Y<sub>2</sub>CH<sub>2</sub> in P-3m1, B dopant on a C site, 1 in 6
functional: SCAN
remark: doubtful: it includes the strain energy of another functional's geometry
energy of substitution: 1.91 eV